{"formula": "Sc2S3", "sg": "C2/m", "case": "-0.75% uniaxial strain along [010]", "xc": "DFT-r2SCAN", "longest center-to-vertex distance in the Sc coordination polyhedron [Å]": 2.726, "mean transverse strain ε_trans [%]": 0.181}
{"formula": "orthorhombic perovskite lanthanum scandium oxide", "xc": "DFT-r2SCAN", "longest center-to-vertex distance in the Sc coordination polyhedron [Å]": 2.113}
{"formula": "scandium digermanide (ScGe2)", "sg": "Cmcm, No. 63", "case": "+2% isotropic strain within the (001) plane", "xc": "DFT-r2SCAN", "longest center-to-vertex distance in the Sc coordination polyhedron [Å]": 3.133, "strain along the (001) plane normal [%]": -1.168}
{"formula": "yttrium orthoscandate (YScO3)", "sg": "Imma, No. 74", "xc": "DFT-r2SCAN", "longest center-to-vertex distance in the Sc coordination polyhedron [Å]": 2.158}